First-principles data

Q: What does r²SCAN give for tetragonal Ba4NiZn (No. 123) (remark: doubtful: two programs disagree under PBEsol)?
A: The mean Ni-site bond distance (CN = 8) is 3.322 Å.